Calculated properties

crystal  symmetry  case  theory  remark  result
Au6BaGe  R-3m  (11-20) surface, d_slab = 10.2 Å  r2SCAN meta-GGA  -  average distance from each atom to its closest neighbor 2.647 Å; film thickness (nucleus to nucleus) 9.276 Å; min. internuclear distance 2.488 Å
La6P5S  C2/m  neutral vacant phosphorus site (site 2 of 3), 36 atoms per supercell, pure elements as reference  HSE06 hybrid DFT  doubtful: it includes the strain energy of another functional's geometry  E_form 3.80 eV
In2Ca2S5  P-3m1  -  DFT-LDA  -  electron effective mass m* 0.17 m₀
Ga2Zn2Pt2Mg  R-3m  nickel incorporated on the platinum sublattice, 1 in every 8 substituted  optB88-vdW  doubtful: it includes the strain energy of another functional's geometry  substitutional energy 1.02 eV